Formula & Space group & Case & Theory & Remark & Result \\
\hline
Rb3KCl8 & P1 & - & HSEsol & - & calculated band gap 3.72 eV \\
YZnRhGe2 & I-4m2 & (100) surface, 8.0 Å film & DFT (LDA) & - & work function 3.98 eV \\
Mg3FeAl9Si5 & P-62m & - & DFT-r2SCAN & - & density of states within about 0.4 eV of the Fermi level 0.209 states/eV per atom \\
Ti2Ni2Al & P4/mbm & Co substituting for Ni, 1 in 12 & r2SCAN+rVV10 & - & density of states within about 0.4 eV of the Fermi level 0.617 states/eV per atom \\
cubic perovskite CsEuF3 & - & - & DFT-r2SCAN & - & density of states within about 0.4 eV of the Fermi level 1.491 states/eV per atom; spin polarisation near the Fermi level 98.94 %; largest spin moment on one atom 6.579 μB \\
Ge5Se5Sn3Te3 & Cm & neutral v_Se center (site 1 of 4), 32-atom host supercell, chemical potentials taken from the elemental phases & DFT-HSE06 & doubtful: it includes the strain energy of another functional's geometry & defect formation energy 2.07 eV \\
Ba2Pd3AgSb4 (barium palladium silver antimonide) & P-4m2 & neutral v_Sb center (site 1 of 3), 30-atom host supercell & DFT-r2SCAN & - & density of states within about 0.4 eV of the Fermi level 0.442 states/eV per atom \\
HfSc5Ru8In2 intermetallic & P2/m & - & DFT-PBEsol & - & bulk modulus 172 GPa \\
Rb5CuSb2 (rubidium copper antimonide) & R-3m & - & PET-OMat-S+D3(BJ) (machine-learned potential) & - & bulk modulus 15 GPa \\
IrCo6Pt intermetallic & Pmmm & neutral v_Pt center, 32-atom host supercell, chemical potentials taken from the elemental phases & PET-OMat-S (machine-learned potential) & - & defect formation energy 1.67 eV \\
C2NTaTi2 & P-3m1 & - & MACE-MPA-0 (machine-learned potential) & without LO-TO splitting & top optical phonon 670 cm-1 \\
Cu3SbSe2Te2 & C2 & - & DFT-PBEsol & - & density 6.123 g/cm³; mean distance to the nearest neighbour 2.449 Å; lattice constant a 12.94 Å; lattice constant b 5.829 Å; lattice constant c 5.835 Å; β of the conventional cell 116.6 ° \\
La5Ge2Sb & Fmmm & In substituting for Ge (site 2 of 2), 1 in 8 & DFT-PBEsol & - & density of states within about 0.4 eV of the Fermi level 1.097 states/eV per atom \\
HfZrTi2Mn2Ru2 & P-4m2 & - & DFT-PBEsol & - & volume 14.7 Å³/atom \\
Y8Cu3Au3Zn2 intermetallic & I4/mmm & - & BEEF-vdW & - & density of states within about 0.4 eV of the Fermi level 0.763 states/eV per atom \\
BaCa2OSb2Sr & I4mm & (100) surface, film thickness 12.0 Å & MACE-MPA-0 (machine-learned potential) & - & surface energy 0.75 J/m2 \\